[HSE06+D3(BJ)] HSbS2 (C2/m, #12), (010) plane strained biaxially by +0.8% (remark: without LO-TO splitting): top zone-centre optical mode = 2626 cm^-1
[PET-OMAD-S (machine-learned potential)] Hf2TiPt9 (P-3m1), -0.75% biaxial strain in the (0001) plane (remark: without LO-TO splitting): top zone-centre optical mode = 206 cm^-1
[PBEsol] InGa2AlO6 (R-3, #148), at 2.5 GPa (remark: without LO-TO splitting): top zone-centre optical mode = 690 cm^-1
[PBEsol] InAl2N3 (P3m1, #156) (remark: without LO-TO splitting): top zone-centre optical mode = 817 cm^-1
[optB88-vdW] sudovikovite (PtSe2), under +1.5% shear between [11-20] and [0001] (remark: without LO-TO splitting): top zone-centre optical mode = 216 cm^-1
[r2SCAN] MgCdZn2TeSe3 (Cm, #8), under +1.5% shear between [010] and [001] (remark: without LO-TO splitting): top zone-centre optical mode = 295 cm^-1
[PBEsol] Al6P2As3Sb (Pmm2, #25) (remark: without LO-TO splitting): top zone-centre optical mode = 427 cm^-1
[PET-OMat-S (machine-learned potential)] AgCu2AuSn2 (I4mm, #107) (remark: without LO-TO splitting): top zone-centre optical mode = 168 cm^-1
[HSE06] BeZn2STe2 (P6_3mc, #186), (11-20) plane strained biaxially by +3% (remark: without LO-TO splitting): top zone-centre optical mode = 556 cm^-1
[r2SCAN] Lu2In2S (R-3m) (remark: without LO-TO splitting): top zone-centre optical mode = 309 cm^-1
[PBEsol] Zr4RuPd (P4/mmm, #123) (remark: without LO-TO splitting): top zone-centre optical mode = 238 cm^-1
[r2SCAN] W2VSi2C5 (P3m1, #156) (remark: without LO-TO splitting): top zone-centre optical mode = 797 cm^-1